DFT results

| formula | symmetry | case | method | remark | N(E) within ~0.4 eV of EF [states/eV per atom] |
|---|---|---|---|---|---|
| IrPtNi2Si4 | Pm | Ge substituting for Si (next to 2 Ir, 3 Ni and 1 Pt), 6.25% Ge | GGA-PBE | - | 0.300 |
| L11 PtPd | R-3m | neutral Pd vacancy, 32-atom cell | GGA-PBE | doubtful | 1.505 |
| Mo3W2N5 | P-6m2 | neutral vacant molybdenum site (site 1 of 2), supercell of 40 atoms | LAK | - | 0.467 |
| silver | Fm-3m | substitutional palladium dopant, Pd doping level: 6.25% | r²SCAN+SOC | - | 0.270 |
| Si2CGe | P3m1 | neutral Si vacancy (site 2 of 4), 32-atom cell | GFN1-xTB (tight binding) | - | 0.185 |
| Al6TaTi | P4/mmm | neutral vacant titanium site, supercell of 32 atoms | DFT-LDA | - | 0.314 |
| WMo3N4 | P-6m2 | neutral Mo vacancy (site 2 of 2), 32-atom cell | r²SCAN | - | 0.370 |
| tantalum disilicide | P3_112 | neutral vacant silicon site, supercell of 27 atoms | GGA-PBE | - | 0.308 |